Calculated properties

optB88-vdW//rev-vdW-DF2 predicts that CH3O(ads) → HCHO(ads) + H(ads) on the Mo(110) surface (remark: the same calculation in rev-vdW-DF2 missed its lab check) has an energy barrier for the surface reaction from the adsorbed initial state of 0.96 eV.